{"compound": "InGaZnO4 (amorphous, low density, 5.24 g/cm³)", "system": "Zn atom (neighbours O at 1.90, 1.95, 2.07 and 2.13 Å; nearest metal Ga at 2.83 Å), defect-free, quenched sample 6", "method": "DFT-r2SCAN", "remark": "not checked against measurements; a learned potential made the glass", "initial-state ΔBE(Zn 1s) vs. the Zn mean in the defect-free film [eV]": 0.26}